Calculated properties

With hybrid DFT (HSE06), we obtain for Cs4Mg2Cd2Sb3As (space group Fmm2, no. 42) (at p = 1 GPa) a calculated minimum direct band gap of 0.964 eV. With HSE06+D3, we obtain for He (space group Fm-3m, no. 225) (at p = 4.5 GPa) a calculated minimum direct band gap of 21.88 eV.